| compound | symmetry | system | method | result |
|---|---|---|---|---|
| YAl | Cmcm | - | DFT-r2SCAN | width of the energy window where the principal components of Re ε differ in sign 0.00 eV; C*_ab 12; L* colour parameter 75; a* (redness/greenness) 1; CIELAB b* 12; lowest plasma energy ħω_p over all polarisations 2.92 eV |
| ReCoB | Pnma | - | DFT-PBEsol | calculated VBM–CBM gap 0.00 eV |
| AgIn2Se3I | R-3m | temperature: 300 | Boltzmann equation in PET-MAD, on a structure that the potential relaxed and DFT didn't | mean lattice thermal conductivity κ_L at 300 K (BTE, machine learning potential) 1.00 W/(m K); lattice contribution to the thermal conductivity at 300 K, maximum over all directions (Boltzmann transport, machine-learnt potential) 1.02 W/(m K); lattice thermal conductivity along the least conductive direction at 300 K (BTE, machine-learned potential) 0.99 W/(m K); anisotropy factor κ_lat(max)/κ_lat(min) at T = 300 K from the BTE with MLIP force constants 1.03; mean phonon thermal conductivity κ_ph at 300 K for isotopically pure material (Boltzmann transport, machine-learned force field) 1.00 W/(m K); average phonon linewidth-to-frequency ratio at 300 K from the Boltzmann transport equation with a machine-learned interatomic potential 5.3 % |
| Li8Pb5 | I4/mmm | - | DFT-r2SCAN | magnetization M 0.00 μB per atom |